Computed values

DFT (r2SCAN) predicts that alpha-CaSiN2 has a formation energy of -1.44 eV/atom.
vdW-DF2 predicts that Ti3GeC2 MAX phase has a formation energy of -0.73 eV/atom.